{"compound": "clean (111) surface of iridium", "system": "surface Ir atom (bonded to 9 Ir, and to I of the adsorbate; 0.1 Å above the adsorbate-free surface's top heavy atom; one of 2 alike) beside intact adsorbed SiH2I2, coverage = 0.98/nm2", "method": "r2SCAN+rVV10", "remark": "at best metastable, as a reacted form is lower", "minimum Ir–Ir bond length [Å]": 2.69, "longest Ir-Ir bond distance [Å]": 2.75, "distance from surface Ir to the bonded I atom of the adsorbate [Å]": 2.72}